[HISS+SOC] (11-20)-oriented SnPb2SeTe2 surface (space group P3m1), t_film = 11.1 Å: ionization energy = 4.92 eV
[HSE06 hybrid DFT] CaAuSb (space group P63mc), (11-20) surface, 7.0 Å film: ionization energy = 4.21 eV
[r²SCAN+SOC] (1 1 0)-oriented CdF2 surface (space group P4_2/mnm), t_film = 7.2 Å: ionization energy = 8.55 eV; vs measured: CdF2 (Fm-3m): ionisation energy 11.7 eV (photoemission threshold, UPS)
[HSE12] Ag2HgGeSe3Te (space group Cm), (010) surface, 12.6 Å film: ionization energy = 6.36 eV
[DFT (PBEsol)] (1 0 1)-oriented Zn2GeTe4 surface (space group I-42m), t_film = 16.0 Å: ionization energy = 5.14 eV
[r2SCAN meta-GGA] GaTe (space group R-3m), 2D form, layer count 1: ionization energy = 5.47 eV; vs measured: GaTe (C2/m): ionisation energy 4.95 eV
[DFT (PBEsol)] (0 0 1)-oriented ZrSrO3 surface (space group C2/c), t_film = 11.1 Å: ionization energy = 5.25 eV
[rVV10] VSe2 (space group R3m), 2D form, layer count 1: ionization energy = 5.69 eV
[DFT (PBEsol)] (0 1 0)-oriented Cd2BaCs2Te4 surface (space group C2/m), t_film = 4.7 Å: ionization energy = 4.29 eV
[GAM] (10-11)-oriented SnLiAs surface (space group R-3m), t_film = 14.4 Å: ionization energy = 3.48 eV
[HSE06 hybrid DFT] NiTaO4 (space group I41md), (110) surface, 7.0 Å film: ionization energy = 8.72 eV
[DFT (PBEsol)] (1 1 0)-oriented CsClF surface (space group I4/mmm), t_film = 12.0 Å: ionization energy = 6.00 eV